Formula; Symmetry; Case; Theory; Remark; top zone-centre optical mode [cm^-1]
Y2MgS3; P-3m1, no. 164; -; HSE03; without LO-TO splitting; 349
Cu4ScCa2Ge3; P-4m2, no. 115; -; DFT-PBEsol; without LO-TO splitting; 254
HfY5N6; C2/m, no. 12; -; DFT-PBEsol; without LO-TO splitting; 567
stannite copper zinc silicon sulfide; I-42m, no. 121; -; PET-OMat-S (machine-learned potential); without LO-TO splitting; 483
FeSc2BaO6; R-3, no. 148; -; PET-OMat-S (machine-learned potential); without LO-TO splitting; 586
C34H28N4; C2/m; at 6 GPa; MACE-MPA-0+D3(BJ) (machine-learned potential); without LO-TO splitting; 3236
K4Na2SbBi; P-6m2, no. 187; -; PET-MAD-S 1.6 (machine-learned potential); without LO-TO splitting; 152
Pd5Ni; P-62m; -; DFT-r2SCAN; "doubtful: the run may have ended in a false, metastable or unconverged electronic or spin state; without LO-TO splitting"; 222
Pt3BaB; P4mm, no. 99; -; DFT-PBEsol; without LO-TO splitting; 492
Fe4Au2Pd; Cmmm, no. 65; -; PET-OMat-S (machine-learned potential); without LO-TO splitting; 242
Sc3Zr3MnSb2; P-62m; -; PET-OMat-S (machine-learned potential); without LO-TO splitting; 207
Zn4Cd2S5Se; P3m1, no. 156; -; PET-OMat-S (machine-learned potential); without LO-TO splitting; 318